binary-encounter-Bethe (BEB) theory on G0W0 levels//ωB97X-D3(BJ) run on gaseous ScCp2Br, name: bromobis(cyclopentadienyl)scandium (remark: not checked against measurements) finished: total ionisation cross section σ_ion for 70 eV electrons = 32.2 Å², total ionisation cross section σ_ion for 100 eV electrons = 30.9 Å², total ionisation cross section σ_ion for 200 eV electrons = 24.0 Å², total ionisation cross section σ_ion for 500 eV electrons = 13.9 Å², total ionisation cross section σ_ion for 1000 eV electrons = 8.39 Å²
binary-encounter-Bethe (BEB) theory on G0W0 levels//ωB97X-D3(BJ) run on gaseous PEt3, name: triethylphosphine (remark: not checked against measurements) finished: total ionisation cross section σ_ion for 70 eV electrons = 22.5 Å², total ionisation cross section σ_ion for 100 eV electrons = 21.5 Å², total ionisation cross section σ_ion for 200 eV electrons = 16.6 Å², total ionisation cross section σ_ion for 500 eV electrons = 9.54 Å², total ionisation cross section σ_ion for 1000 eV electrons = 5.73 Å²
binary-encounter-Bethe (BEB) theory on G0W0 levels//ωB97X-D3(BJ) run on gaseous Al(tBu)3, name: tris(tert-butyl)aluminium (remark: not checked against measurements) finished: total ionisation cross section σ_ion for 70 eV electrons = 39.9 Å², total ionisation cross section σ_ion for 100 eV electrons = 38.2 Å², total ionisation cross section σ_ion for 200 eV electrons = 29.7 Å², total ionisation cross section σ_ion for 500 eV electrons = 17.1 Å², total ionisation cross section σ_ion for 1000 eV electrons = 10.3 Å²
binary-encounter-Bethe (BEB) theory on G0W0 levels//ωB97X-D3(BJ) run on gaseous SiCl3(Me-amd), name: trichloro(N,N'-dimethylacetamidinato)silane (remark: not checked against measurements) finished: total ionisation cross section σ_ion for 70 eV electrons = 28.4 Å², total ionisation cross section σ_ion for 100 eV electrons = 27.4 Å², total ionisation cross section σ_ion for 200 eV electrons = 21.4 Å², total ionisation cross section σ_ion for 500 eV electrons = 12.4 Å², total ionisation cross section σ_ion for 1000 eV electrons = 7.46 Å²
binary-encounter-Bethe (BEB) theory on Hartree-Fock orbitals with an ωB97M-V threshold run on gaseous Zr(OMe)4(SMe2), name: (dimethyl sulfide)tetramethoxozirconium (remark: not checked against measurements) finished: total ionisation cross section σ_ion for 70 eV electrons = 30.1 Å², total ionisation cross section σ_ion for 100 eV electrons = 29.9 Å², total ionisation cross section σ_ion for 200 eV electrons = 24.4 Å², total ionisation cross section σ_ion for 500 eV electrons = 14.6 Å², total ionisation cross section σ_ion for 1000 eV electrons = 8.92 Å²
binary-encounter-Bethe (BEB) theory on G0W0 levels//ωB97X-D3(BJ) run on gaseous AuH, name: gold monohydride (remark: not checked against measurements) finished: total ionisation cross section σ_ion for 70 eV electrons = 7.23 Å², total ionisation cross section σ_ion for 100 eV electrons = 7.07 Å², total ionisation cross section σ_ion for 200 eV electrons = 5.76 Å², total ionisation cross section σ_ion for 500 eV electrons = 3.48 Å², total ionisation cross section σ_ion for 1000 eV electrons = 2.14 Å²
binary-encounter-Bethe (BEB) theory on G0W0 levels//ωB97X-D3(BJ) run on gaseous Hacac, name: acetylacetone (enol) (remark: not checked against measurements) finished: total ionisation cross section σ_ion for 70 eV electrons = 15.6 Å², total ionisation cross section σ_ion for 100 eV electrons = 15.5 Å², total ionisation cross section σ_ion for 200 eV electrons = 12.7 Å², total ionisation cross section σ_ion for 500 eV electrons = 7.60 Å², total ionisation cross section σ_ion for 1000 eV electrons = 4.65 Å²
binary-encounter-Bethe (BEB) theory on G0W0 levels//ωB97X-D3(BJ) run on gaseous IrCl, name: iridium monochloride (remark: not checked against measurements) finished: total ionisation cross section σ_ion for 70 eV electrons = 11.1 Å², total ionisation cross section σ_ion for 100 eV electrons = 10.6 Å², total ionisation cross section σ_ion for 200 eV electrons = 8.24 Å², total ionisation cross section σ_ion for 500 eV electrons = 4.80 Å², total ionisation cross section σ_ion for 1000 eV electrons = 2.90 Å²
binary-encounter-Bethe (BEB) theory on G0W0 levels//ωB97X-D3(BJ) run on gaseous InHI, name: hydridoiodoindium (remark: not checked against measurements) finished: total ionisation cross section σ_ion for 70 eV electrons = 10.7 Å², total ionisation cross section σ_ion for 100 eV electrons = 9.93 Å², total ionisation cross section σ_ion for 200 eV electrons = 7.54 Å², total ionisation cross section σ_ion for 500 eV electrons = 4.38 Å², total ionisation cross section σ_ion for 1000 eV electrons = 2.66 Å²
binary-encounter-Bethe (BEB) theory on G0W0 levels//ωB97X-D3(BJ) run on gaseous Sn(OH)(acac), name: (acetylacetonato)(hydroxo)tin (remark: not checked against measurements) finished: total ionisation cross section σ_ion for 70 eV electrons = 21.3 Å², total ionisation cross section σ_ion for 100 eV electrons = 21.0 Å², total ionisation cross section σ_ion for 200 eV electrons = 16.9 Å², total ionisation cross section σ_ion for 500 eV electrons = 10.1 Å², total ionisation cross section σ_ion for 1000 eV electrons = 6.15 Å²
binary-encounter-Bethe (BEB) theory on G0W0 levels//ωB97X-D3(BJ) run on gaseous Sn(SH)4, name: tetrakis(sulfanyl)tin (remark: not checked against measurements) finished: total ionisation cross section σ_ion for 70 eV electrons = 20.6 Å², total ionisation cross section σ_ion for 100 eV electrons = 19.1 Å², total ionisation cross section σ_ion for 200 eV electrons = 14.1 Å², total ionisation cross section σ_ion for 500 eV electrons = 7.77 Å², total ionisation cross section σ_ion for 1000 eV electrons = 4.59 Å²
binary-encounter-Bethe (BEB) theory on G0W0 levels//ωB97X-D3(BJ) run on gaseous PtBr3, name: platinum tribromide (remark: not checked against measurements) finished: total ionisation cross section σ_ion for 70 eV electrons = 19.0 Å², total ionisation cross section σ_ion for 100 eV electrons = 18.0 Å², total ionisation cross section σ_ion for 200 eV electrons = 13.8 Å², total ionisation cross section σ_ion for 500 eV electrons = 7.93 Å², total ionisation cross section σ_ion for 1000 eV electrons = 4.76 Å²
binary-encounter-Bethe (BEB) theory on G0W0 levels//ωB97X-D3(BJ) run on gaseous CdBr, name: cadmium monobromide (remark: not checked against measurements) finished: total ionisation cross section σ_ion for 70 eV electrons = 9.48 Å², total ionisation cross section σ_ion for 100 eV electrons = 9.00 Å², total ionisation cross section σ_ion for 200 eV electrons = 7.06 Å², total ionisation cross section σ_ion for 500 eV electrons = 4.20 Å², total ionisation cross section σ_ion for 1000 eV electrons = 2.57 Å²
binary-encounter-Bethe (BEB) theory on G0W0 levels//ωB97X-D3(BJ) run on gaseous SiClI3, name: chlorotriiodosilane (remark: not checked against measurements) finished: total ionisation cross section σ_ion for 70 eV electrons = 22.2 Å², total ionisation cross section σ_ion for 100 eV electrons = 20.3 Å², total ionisation cross section σ_ion for 200 eV electrons = 14.8 Å², total ionisation cross section σ_ion for 500 eV electrons = 8.09 Å², total ionisation cross section σ_ion for 1000 eV electrons = 4.76 Å²
binary-encounter-Bethe (BEB) theory on G0W0 levels//ωB97X-D3(BJ) run on gaseous P(O)H2, name: dihydridooxophosphorus (remark: not checked against measurements) finished: total ionisation cross section σ_ion for 70 eV electrons = 5.65 Å², total ionisation cross section σ_ion for 100 eV electrons = 5.54 Å², total ionisation cross section σ_ion for 200 eV electrons = 4.44 Å², total ionisation cross section σ_ion for 500 eV electrons = 2.63 Å², total ionisation cross section σ_ion for 1000 eV electrons = 1.60 Å²
binary-encounter-Bethe (BEB) theory on G0W0 levels//ωB97X-D3(BJ) run on gaseous InMe3(py), name: trimethyl(pyridine)indium (remark: not checked against measurements) finished: total ionisation cross section σ_ion for 70 eV electrons = 28.4 Å², total ionisation cross section σ_ion for 100 eV electrons = 27.5 Å², total ionisation cross section σ_ion for 200 eV electrons = 21.9 Å², total ionisation cross section σ_ion for 500 eV electrons = 13.0 Å², total ionisation cross section σ_ion for 1000 eV electrons = 7.90 Å²